manganese titanium oxide (MnTi<sub>2</sub>O<sub>5</sub>) in Cmcm, orthorhombic was studied in HSE, where its calculated band gap equals 2.7 eV.

Within r²SCAN, the (112) facet of intermetallic LaNiZn in Pnma, orthorhombic (no spin) is found to have a surface energy of 1.1 J/m².

The (021) facet of Nb<sub>6</sub>I<sub>13</sub>F in C222<sub>1</sub>, orthorhombic was studied in r2SCAN+rVV10, where its surface energy equals 0.2 J/m².

CaIrO3 in P21/m was studied in r²SCAN, where its density equals 8.20 g/cm³, its energy above competing phases equals 46 meV/atom, its cohesive energy equals 5.40 eV/atom and its states at Fermi level equals 0.24 per eV per atom.

Within r²SCAN, half-Heusler TiPdGe is found to have a density of 7.28 g/cm³, an energy above competing phases of 64 meV/atom and a cohesive energy of 4.89 eV/atom.

Within r²SCAN, ruthenium zinc hydride (RuZn<sub>3</sub>H) in Imma, orthorhombic is found to have a density of 8.65 g/cm³, an energy above competing phases of 141 meV/atom, a cohesive energy of 2.61 eV/atom and a states at Fermi level of 0.45 per eV per atom.

Within r2SCAN+rVV10, SnS2 in P-3c1 is found to have a barrier to sliding of 0.28 meV/Å² and a barrier to sliding, at the harder gap if there are two of 0.28 meV/Å².

SiC in Pbca, orthorhombic was studied in GW (G0W0@r2SCAN), where its calculated band gap equals 3.9 eV. In the lab, SiC (phase not stated) shows a band gap of 3.0 eV (indirect, at low temperature).

The (130) surface of TlMg5RhSn11O30 in Cm was studied in r²SCAN, where its surface energy equals 0.9 J/m².

Within r²SCAN, Eu6ClF13 in P21/m is found to have a density of 6.63 g/cm³, an energy above competing phases of 29 meV/atom and a cohesive energy of 5.38 eV/atom.

GaAl5O9 in C2/m was studied in HSE, where its calculated least direct gap equals 6.17 eV and its calculated band gap with spin-orbit coupling equals 5.99 eV.

Within r²SCAN, thallium indium rhenium oxide (Tl<sub>2</sub>In<sub>3</sub>Re<sub>5</sub>O<sub>20</sub>) in C2/c, monoclinic is found to have a calculated band gap of 2.1 eV.

Within r²SCAN, aluminum molybdenum oxide (Al<sub>4</sub>Mo<sub>2</sub>O<sub>9</sub>) in P-3c1, trigonal is found to have a formation energy of -2.8 eV per atom.

Within HSE, Mg5InGa6Al3Te20 in C2 is found to have a calculated band gap of 2.3 eV.

Within r2SCAN+rVV10, intermetallic CsPt<sub>2</sub>Al<sub>2</sub> in R-3m, rhombohedral is found to have a shear modulus of 6 GPa and a Young's modulus of 18 GPa.

Li7Pt2Ag9Sn6 in Pmm2 was studied in r²SCAN, where its net magnetic moment equals 0.0 μB per atom.

molybdenum nickel carbide (Mo<sub>3</sub>Ni<sub>11</sub>C<sub>2</sub>) in Cmmm, orthorhombic was studied in r²SCAN, where its density equals 8.90 g/cm³, its energy above competing phases equals 181 meV/atom, its cohesive energy equals 5.06 eV/atom and its states at Fermi level equals 0.92 per eV per atom.

Ca3YO3N in I-42m was studied in HSE, where its calculated band gap equals 3.3 eV.

Ag2S in Cmcm was studied in r²SCAN, where its shear modulus equals 9 GPa and its Young's modulus equals 26 GPa.

Within r²SCAN, Ac5RuS4 in I4/m is found to have a net magnetic moment of 0.0 μB per atom.

barium aluminum tantalum oxide (Ba<sub>2</sub>AlTaO<sub>6</sub>) in Fm-3m, cubic was studied in HSE, where its net magnetic moment equals 0.0 μB per atom.

NaSr<sub>7</sub>Ge<sub>8</sub>O<sub>24</sub> in Pm-3m, cubic was studied in r²SCAN, where its formation energy equals -2.3 eV per atom.

Within r2SCAN+rVV10, Na<sub>2</sub>Sr<sub>5</sub>Ca<sub>4</sub>Sn<sub>3</sub>O<sub>4</sub> in Cmmm, orthorhombic is found to have a net magnetic moment of 0.0 μB per atom.

intermetallic NbFe<sub>2</sub> in Fd-3m, cubic was studied in r²SCAN, where its calculated band gap equals 0.0 eV.

lanthanum cobalt boride (LaCo<sub>2</sub>B<sub>2</sub>) in I4/mmm, tetragonal was studied in r²SCAN, where its density equals 7.02 g/cm³, its energy above competing phases equals -55 meV/atom, its cohesive energy equals 5.57 eV/atom and its states at Fermi level equals 0.40 per eV per atom.

The (100) facet of V<sub>7</sub>SiO<sub>20</sub> in P-1, triclinic (on: anion) was studied in r2SCAN+U, where its adsorption energy of H on an anion equals -2.94 eV.

calcite-type GaBO3 in R-3c (start: r²SCAN) was studied in G0W0@r2SCAN, where its least direct gap by G0W0 from r2SCAN equals 7.27 eV and its excess of the least direct gap over the band gap by G0W0 from r2SCAN equals 0.00 eV.

The (110) facet of sodium scandium iridium oxide (Na<sub>15</sub>Sc<sub>7</sub>Ir<sub>8</sub>O<sub>30</sub>) in C2/m, monoclinic was studied in r²SCAN, where its surface energy equals 1.4 J/m².

CaC2-type YC<sub>2</sub> was studied in rev-vdW-DF2, where its calculated band gap equals 0.0 eV. When it is measured, the band gap is 0 eV (CaC2 type (C11a), body-centred tetragonal, a metal, no gap).

intermetallic PdAuBi<sub>3</sub> in P2<sub>1</sub>/m, monoclinic (slab: large) was studied in r²SCAN (remark: −0.36 eV on another face), where its adsorption energy of CO by r2SCAN equals -0.67 eV.

Within r²SCAN, mercury beryllium selenide (HgBeSe<sub>2</sub>) in I-42d, tetragonal is found to have a net magnetic moment of 0.0 μB per atom.

Al<sub>2</sub>Ge<sub>2</sub>O<sub>7</sub> in Fdd2, orthorhombic was studied in r²SCAN, where its density equals 4.16 g/cm³, its energy above competing phases equals 63 meV/atom and its cohesive energy equals 5.61 eV/atom.